Computed values

HISS run on Ca2AlF8, slab cut parallel to the (100) plane, ~13 Å thick, indexed on the ordered crystal's axes, outermost Ca replaced by Mg finished: computed band gap E_g = 0.00 eV
M06-SX run on MgAu5Al (P4/mmm, no. 123) finished: average DOS within approximately ±0.4 eV of the Fermi level = 0.212 states/eV per atom
HSE06 hybrid DFT run on Pt2AgSe4 (I4_1/amd, no. 141), Pd_Pt center, 1 of 8 replaced (remark: doubtful: this method may have relaxed the cell to another structure than the given one) finished: average DOS within approximately ±0.4 eV of the Fermi level = 0.313 states/eV per atom
HSEsol run on Ni3Ag6InSb (Cm, no. 8) finished: average DOS within approximately ±0.4 eV of the Fermi level = 0.304 states/eV per atom
DFT (PBEsol) run on MgCu6Zn6 (P6/mmm, no. 191) finished: compression modulus = 115 GPa
HSE06 hybrid DFT run on RuAl8 (I4/mmm), (001) surface, 7.8 Å film finished: computed band gap E_g = 0.00 eV
MACE-MPA-0 (machine-learned potential) run on SnGe7Se7Te (Pm, no. 6), Vac_Ge^{0} center (site 3 of 7), relative to the pure elements, supercell of 32 atoms (remark: doubtful: it includes the strain energy of another functional's geometry) finished: ΔE_f = 0.66 eV
PET-MAD-S 1.6 (machine-learned potential) run on Y2InN (R-3m, no. 166), P_N center, 1 of 7 replaced finished: substitution energy = 1.24 eV
r2SCANh run on GeSe2 (I-42d, no. 122), Pd_Ge center, 1 of 16 replaced (remark: doubtful) finished: computed maximum bandgap in the neighbourhood of the Fermi energy = 0.886 eV; vs observed: undoped GeSe2 (amorphous): optical gap = 2.18 eV (298 K, Tauc gap)
HSE06 hybrid DFT run on Mg2CdZn3S6 (P31m, no. 157) (remark: doubtful: it includes the strain energy of another functional's geometry) finished: energy relative to the composition-weighted average of MgZnS2 and CdZnS2 in their P3m1 forms = -1.688 meV atom⁻¹
HSE06 hybrid DFT run on HgZn2S3 (P3m1), (11-20) surface, 3.9 Å film finished: electron affinity = 3.48 eV
optB88-vdW run on HgZnSe2 (I-42d, no. 122), Cu_Hg center, 1 of 10 replaced (remark: doubtful: it includes the strain energy of another functional's geometry) finished: substitution energy = 0.42 eV
r2SCAN meta-GGA run on Pb2CdSnTe4 (R3m), (11-20) surface, 11.2 Å film finished: electron affinity = 3.99 eV
optB88-vdW run on KNiIrCl6 (P312, no. 149), H_i^{0} center, relative to the pure elements, supercell of 27 atoms (remark: doubtful: it includes the strain energy of another functional's geometry) finished: ΔE_f = 0.60 eV
PET-OMat-S (machine-learned potential) run on LuAu3 (Pmmn) finished: compression modulus = 112 GPa
rVV10 run on BiSbSeTe2 (Cm), sheet, 1 layer finished: conduction-band effective mass = 0.09 mₑ
r2SCAN meta-GGA run on CmAs, slab cut parallel to the (001) plane, thickness ca. 12 Å, Cm → Sn substitution at the outermost Cm positions finished: net spin moment = 1.73 Bohr magnetons per atom
r2SCAN meta-GGA run on SrAu2Ag2 (I4/mmm, no. 139) finished: average DOS within approximately ±0.2 eV of the Fermi level = 0.357 states/eV per atom
HSE06 hybrid DFT run on MgLa2Zn (P4/mmm) finished: computed band gap E_g = 0.00 eV
r2SCAN meta-GGA run on U2Pt2In (P4/mbm, no. 127), (100)-oriented surface, 11.5 Å thick film (remark: not the ground state) finished: average DOS within approximately ±0.2 eV of the Fermi level = 1.046 states/eV per atom, electron spin polarization in an energy window around E_F = 51.48 %, maximum site-projected spin moment = 2.760 μ_B
r2SCAN meta-GGA run on rock-salt CdS (Fm-3m), Lu substituting for Cd, 12.5% Lu finished: cell parameter a = 5.482 angstrom, ⟨d⟩ from the doped site to its 6 NNs = 2.720 angstrom, volume change per atom = 1.598 %
DFT-LDA run on GaAl3As4 (P3m1), Pb substituting for Al (site 2 of 3), 1 in 12 (remark: doubtful: it includes the strain energy of another functional's geometry) finished: substitution energy = 2.01 eV
DFT-LDA run on Sc2NbZn (P4/mmm, no. 123), Ti_Nb center, 1 of 8 replaced (remark: doubtful: the average over energy may be far from the value at the Fermi level itself, and can even change the other way) finished: average DOS within approximately ±0.4 eV of the Fermi level = 0.993 states/eV per atom
HSE12 run on CaRhAsF (P4/nmm) finished: average DOS within approximately ±0.4 eV of the Fermi level = 0.344 states/eV per atom
PBEsol+DMFT run on HfZrCoSi2 (I-4m2), (100) surface, 3.8 Å film finished: long-time d-shell moment in the paramagnet (maximum over sites) = 0.212 μ_B, max. instantaneous d moment = 1.450 μ_B, quasiparticle mass enhancement = 1.120
r2SCAN meta-GGA run on Hf3P (Cmcm, no. 63), (010)-oriented surface, 15.4 Å thick film finished: computed band gap E_g = 0.00 eV
PET-MAD-S 1.6 (machine-learned potential) run on Hf5Ru6Sn (Immm, no. 71), (001)-oriented surface, 13.6 Å thick film finished: surface energy per unit area = 2.83 J/m²
DFT (PBEsol) run on Mg3LuSc2N3O3 (C2/m, no. 12) finished: compression modulus = 177 GPa
HISS run on In3GaPAs3 (P3m1, no. 156), (11-20)-oriented surface, 6.3 Å thick film finished: computed band gap E_g = 1.83 eV
r2SCAN meta-GGA run on paratellurite (TeO2), Mn_Te center, 1 of 16 replaced finished: total spin moment per cell = 3 μ_B, maximum site-projected spin moment = 2.416 μ_B
r2SCAN+SOC run on Ga2B5N6P (R3m, no. 160), C_N center (site 1 of 6), doped with 4.17% carbon finished: average DOS within approximately ±0.4 eV of the Fermi level = 0.018 states/eV per atom
PET-MAD-S 1.6 (machine-learned potential) run on ScZr5Zn4 (P4/mmm, no. 123) (remark: doubtful: it relaxed to a cell whose proportions differ from the given one's by over 8%) finished: Hill shear modulus = 26.60 GPa, Hill-averaged Young's modulus = 72.85 GPa, elastic stiffness constant C11 = 117.6 GPa, elastic stiffness constant C12 = 73.76 GPa, elastic stiffness constant C13 = 86.84 GPa, elastic stiffness constant C33 = 105.6 GPa